Computed values

| Formula | System | Functional | Remark | Result |
|---|---|---|---|---|
| rutile TiO2 with 2 Y for Ti and 1 Mo for Ti in 8 formula units | lowest arrangement found, stress-free, space group Imm2, the ideal rutile cell's axes a ≤ b, single domain at 0 K and fixed strain | LDA | the same calculation in r2SCAN+rVV10 missed its lab check; the cell is polar, so this may be a frozen ferroelectric's response; undoped rutile TiO2 comes out much too soft | avg. static dielectric constant κ 38.6; static κ along the a axis 38.4; static dielectric constant along b 38.4; static dielectric tensor component ε<sub>cc</sub> 39.0 |
| O-deficient, Gd-doped monoclinic ZrO<sub>2</sub> (P21/c), 18.8% of cation sites holding Gd and 4.69% of O sites empty for charge neutrality | stress-free, one quasi-random Zr26Gd6O61 cell | r2SCAN+rVV10 | - | mean static k value at fixed strain 19.1; lowest eigenvalue of the clamped static dielectric tensor 16.8; intermediate principal low-frequency dielectric constant at constant strain, ionic plus electronic 19.7; largest principal low-frequency dielectric constant, clamped (fixed strain) 20.8 |